Calculated properties

InPd<sub>4</sub>Ba<sub>2</sub>Sb<sub>3</sub> in P-4m2 by r2SCAN => plasma frequency 4.07 eV, v<sub>F</sub>,rms 5.30 ×10⁵ m/s, electrical resistivity times electron MFP 16.6 ×10⁻¹⁶ Ω m², ω<sub>p</sub>,min 2.60 eV, Drude plasma energy (maximum over directions) 4.63 eV, figure of merit ρλ along the optimal transport axis 13.0 ×10⁻¹⁶ Ω m²
Fe<sub>3</sub>NbTi<sub>2</sub> in P4/mmm by r2SCAN => plasma frequency 5.08 eV, v<sub>F</sub>,rms 4.20 ×10⁵ m/s, electrical resistivity times electron MFP 8.53 ×10⁻¹⁶ Ω m², ω<sub>p</sub>,min 4.77 eV, Drude plasma energy (maximum over directions) 5.22 eV, figure of merit ρλ along the optimal transport axis 8.12 ×10⁻¹⁶ Ω m²
Ca2Ag7Al12 in P-6 by r2SCAN => plasma frequency 3.93 eV, v<sub>F</sub>,rms 6.24 ×10⁵ m/s, electrical resistivity times electron MFP 21.1 ×10⁻¹⁶ Ω m², ω<sub>p</sub>,min 3.32 eV, Drude plasma energy (maximum over directions) 4.93 eV, figure of merit ρλ along the optimal transport axis 13.7 ×10⁻¹⁶ Ω m²
Zn<sub>2</sub>PtPdLa in Imm2 by r2SCAN => plasma frequency 4.23 eV, v<sub>F</sub>,rms 5.27 ×10⁵ m/s, electrical resistivity times electron MFP 15.6 ×10⁻¹⁶ Ω m², ω<sub>p</sub>,min 3.72 eV, Drude plasma energy (maximum over directions) 4.58 eV, figure of merit ρλ along the optimal transport axis 13.8 ×10⁻¹⁶ Ω m²